Calculated properties

GGA-PBEsol run on Co2PdTa4Se12 (C2/m), r2SCAN structure, axes b < a < c (remark: without dispersion, so weakly bound layers or chains may lie too far apart; its Fermi surface is small, so slight doping could change this greatly) finished: v_F (Fermi-surface average) = 4.66 ×10⁵ m/s